corundum (aluminium oxide), Mo_Al, charge -1, spin 1, about C3 symmetry, nucleus: Al with 6 O at 1.80 to 1.99 Å, 3.49 Å from the atom with the most spin, mean of 3 alike
functional: PBEsol on HSE06 geometries
e²qQ/h of ²⁷Al: -4.40 MHz
site spin magnetisation (Voronoi-cell integration): 0.004 electrons